Computed values

compound	case	theory	remark	smallest bond length between Al of the adsorbate and Cu of the surface [Å]	d_min(Al_ads-Al_surf) [Å]	smallest bond length between N of the adsorbate and Al of the surface [Å]	smallest bond length between I of the adsorbate and Al of the surface [Å]	maximum C-C bond length within the adsorbate [Å]	d(Al–N) in the adsorbate [Å]
Al(iPr-amd)I2 adsorbed on Al/Cu-terminated θ-CuAl2(101)	iPr-amd: N,N'-diisopropylacetamidinate	rev-vdW-DF2	some starts fell apart, so it may be short-lived	2.37	3.12	1.96	2.85	1.54	1.94